{"formula": "cubic K3Bi", "xc": "MS2", "hole conductivity effective mass (directional harmonic mean) [m_e]": 0.280}
{"formula": "MgZnSe2", "sg": "R3m", "xc": "WC", "hole conductivity effective mass (directional harmonic mean) [m_e]": 0.324}
{"formula": "lithium tantalum niobium oxide Li2TaNbO6", "sg": "R3, No. 146", "case": "-2% biaxial strain in the (0001) plane", "xc": "PBEsol", "hole conductivity effective mass (directional harmonic mean) [m_e]": 1.880, "elastic strain energy [meV/atom]": 6.772, "average in-plane normal stress (+ tensile, − compressive) [GPa]": -4.906}
{"formula": "Cu2ClBr", "sg": "P3m1, No. 156", "case": "+0.8% biaxial strain in the (0001) plane", "xc": "PBE", "hole conductivity effective mass (directional harmonic mean) [m_e]": 0.650, "elastic strain energy [meV/atom]": 0.456, "average in-plane normal stress (+ tensile, − compressive) [GPa]": 0.520}